DFT results

Formula, Space group, Case, Functional, Result
A15 Ti3Ir, -, "mercury incorporated on the iridium sublattice (Hg_Ir), site fraction 1/8", DFT-PBE, a-axis length 5.039 Å; average distance from the impurity site to the 12 nearest atoms 2.893 Å; volume change per atom 1.358 %
LiRhAl2, Fm-3m, "germanium incorporated on the aluminum sublattice (Ge_Al), site fraction 1/16", DFT-PBEsol, a-axis length 6.001 Å; average distance from the impurity site to the 8 nearest atoms 2.572 Å; volume change per atom -0.049 %